Calculated properties

Crystal & Space group & Case & Theory & Remark & ω_max(Γ) [cm-1] \\
\hline
GaGeO7ScSi & P1 & - & DFT (PBEsol) & without LO-TO splitting & 1045 \\
ZrV3O8 & P-4m2 & - & PET-OMat-S (machine-learned potential) & without LO-TO splitting & 644 \\
AlFe & Pm-3m & uniaxial strain ∥ [001]: +1% & EAM (force field) & without LO-TO splitting & 266 \\
Al8As7Sb & Pm & - & DFT (PBEsol) & without LO-TO splitting & 370 \\